First-principles data

r²SCAN on r²SCAN+rVV10 geometries run on hydroxylated monoclinic HfO2(-111), with 2.3 terminal OH and 2.3 bridging OH per nm², surface O atom (bonded to 2 Hf, and to Al of the adsorbate; 0.7 Å below the adsorbate-free surface's top heavy atom) beside the adsorbed product of the step O-AlMeCl* + H2O → O-AlCl(OH)* + CH4 (earlier: AlMe2Cl monomer binds at O-H and loses Me as CH4), coverage 0.76 per nm² (remark: the product may have lower forms) finished: ground-state q_Bader(O) = -1.43 e, QTAIM charge of O in the presence of the core hole, including the hole's charge = -0.83 e